First-principles data

Task: estimate the r2SCAN+D3(BJ) result for NOF [P2_12_12_1] (at 4.5 GPa) (remark: doubtful: the cells may differ in a second way, such as a distortion that only some of them made, so their differences needn't come from the stated change; without LO-TO splitting).
Answer: highest Γ-point phonon frequency 2179 cm-1

Q: What does HSEsol give for Ta2RuN [P-6m2] (remark: without LO-TO splitting)?
A: The highest Γ-point phonon frequency is 558 cm-1.

Q: What does GFN1-xTB (tight binding) give for Ge3SnC4 [Pm] (remark: without LO-TO splitting)?
A: The highest Γ-point phonon frequency is 1151 cm-1.

Task: estimate the r²SCAN result for ReAgF6 [R-3] (remark: without LO-TO splitting).
Answer: highest Γ-point phonon frequency 668 cm-1

Task: estimate the GGA-PBEsol result for Ni4AgIn [Cmmm] (remark: without LO-TO splitting).
Answer: highest Γ-point phonon frequency 248 cm-1

Q: What does r²SCAN give for Ba2Rh [Fm-3m] (remark: without LO-TO splitting)?
A: The highest Γ-point phonon frequency is 84 cm-1.

Task: estimate the rVV10 result for BiSCl [P3m1] (on the lattice of BiSBr) (remark: without LO-TO splitting).
Answer: highest Γ-point phonon frequency 244 cm-1

Task: estimate the PET-OMat-S+D3(BJ) (machine-learned potential) result for Cu2Ga2STe3 [C2] (+5.4% shear strain between [100] and [010]) (remark: without LO-TO splitting).
Answer: highest Γ-point phonon frequency 312 cm-1

Task: estimate the GGA-PBEsol result for BaSr2InO [P4/mmm] (remark: without LO-TO splitting).
Answer: highest Γ-point phonon frequency 205 cm-1

Q: What does HSE give for YScB4 [P6/mmm] (remark: without LO-TO splitting)?
A: The highest Γ-point phonon frequency is 770 cm-1.

Q: What does SevenNet-0 (machine-learned potential) give for VPd2Au [P4/mmm] (+1.5% uniaxial strain along [100]) (remark: without LO-TO splitting)?
A: The highest Γ-point phonon frequency is 229 cm-1.

Task: estimate the r²SCAN result for HgSb2 [I4_122] (remark: without LO-TO splitting).
Answer: highest Γ-point phonon frequency 174 cm-1